Calculated properties

* Yb3SbBr3 [#221]: r2SCAN+rVV10 ytterbium 5d occupation number per atom 1.3, occupied Yb 5d band center relative to the Fermi level -4.64 eV, ytterbium 4f occupation number per atom 13.9, occupied Yb 4f band center relative to the Fermi level -0.27 eV, antimony 5s occupation number per atom 1.3, occupied Sb 5s band center relative to the Fermi level -9.90 eV
* MnTiSe3 [#11]: r2SCAN+rVV10 manganese 3d occupation number per atom 5.3, manganese 3d band centre (filled states only, valence band top at zero) -3.23 eV, titanium 3d occupation number per atom 2.7, titanium 3d band centre (filled states only, valence band top at zero) -2.78 eV, selenium 4p occupation number per atom 4.7, selenium 4p band centre (filled states only, valence band top at zero) -3.09 eV
* Y2Ni2Ga [#15]: DFT (r2SCAN) gallium 4p occupation number per atom 2.6, occupied Ga 4p band center relative to the Fermi level -2.56 eV
* Ti2AsTe2 [#166]: r2SCAN+rVV10 titanium 3d occupation number per atom 2.9, occupied Ti 3d band center relative to the Fermi level -2.43 eV, arsenic 4s occupation number per atom 1.6, occupied As 4s band center relative to the Fermi level -11.83 eV, arsenic 4p occupation number per atom 3.9, occupied As 4p band center relative to the Fermi level -3.94 eV
* Ho4Ni11In20 [#12]: DFT (r2SCAN) indium 5p occupation number per atom 2.2, occupied In 5p band center relative to the Fermi level -3.41 eV
* YPd8Zn2 [#12]: DFT (r2SCAN) yttrium 4d occupation number per atom 1.9, occupied Y 4d band center relative to the Fermi level -3.12 eV, palladium 4d occupation number per atom 9.4, occupied Pd 4d band center relative to the Fermi level -2.71 eV, zinc 3d occupation number per atom 10, occupied Zn 3d band center relative to the Fermi level -7.18 eV
* Au4Sn2Bi3 [C2/m]: r2SCAN+rVV10 gold 5d occupation number per atom 9.6, occupied Au 5d band center relative to the Fermi level -4.87 eV, tin 5s occupation number per atom 1.7, occupied Sn 5s band center relative to the Fermi level -7.14 eV, tin 5p occupation number per atom 2.6, occupied Sn 5p band center relative to the Fermi level -3.44 eV
* Na3Bi3PaSe8 [#166]: r2SCAN+rVV10 bismuth 6s occupation number per atom 2.0, bismuth 6s band centre (filled states only, valence band top at zero) -11.32 eV, bismuth 6p occupation number per atom 2.2, protactinium 6d occupation number per atom 2.4, protactinium 5f occupation number per atom 1.8, protactinium 5f band centre (filled states only, valence band top at zero) -1.02 eV
* Pd8Ga2Sn [#12]: DFT (r2SCAN) tin 5s occupation number per atom 1.3, occupied Sn 5s band center relative to the Fermi level -8.12 eV, tin 5p occupation number per atom 2.5, occupied Sn 5p band center relative to the Fermi level -3.93 eV
* V12FeSi3 [#47]: DFT (r2SCAN) vanadium 3d occupation number per atom 4.0, occupied V 3d band center relative to the Fermi level -1.67 eV, iron 3d occupation number per atom 6.8, occupied Fe 3d band center relative to the Fermi level -2.32 eV, silicon 3p occupation number per atom 3.2, occupied Si 3p band center relative to the Fermi level -3.66 eV
* Ru4Al3Ge [#47]: DFT (r2SCAN) germanium 4p occupation number per atom 2.6, occupied Ge 4p band center relative to the Fermi level -4.51 eV
* AcCu2GeSi [#107]: DFT (r2SCAN) germanium 4s occupation number per atom 1.4, occupied Ge 4s band center relative to the Fermi level -8.77 eV, germanium 4p occupation number per atom 3.1, occupied Ge 4p band center relative to the Fermi level -2.99 eV, silicon 3p occupation number per atom 3.1, occupied Si 3p band center relative to the Fermi level -3.11 eV
* Na2MgRh2O6 [#12]: DFT (r2SCAN) rhodium 4d occupation number per atom 7.0, occupied Rh 4d band center relative to the Fermi level -3.30 eV, oxygen 2p occupation number per atom 5.0, occupied O 2p band center relative to the Fermi level -3.51 eV
* Pt5Al2Ge [#55]: DFT (r2SCAN) platinum 5d occupation number per atom 9.0, occupied Pt 5d band center relative to the Fermi level -4.17 eV, aluminum 3p occupation number per atom 2.1, occupied Al 3p band center relative to the Fermi level -5.28 eV, germanium 4s occupation number per atom 1.3, occupied Ge 4s band center relative to the Fermi level -10.53 eV
* CaPd4In2Al [#166]: DFT (r2SCAN) aluminum 3p occupation number per atom 2.0, occupied Al 3p band center relative to the Fermi level -4.06 eV
* BaSc2Sb2O [#123]: r2SCAN+rVV10 antimony 5p occupation number per atom 4.2, occupied Sb 5p band center relative to the Fermi level -2.10 eV, oxygen 2p occupation number per atom 5.0, occupied O 2p band center relative to the Fermi level -5.05 eV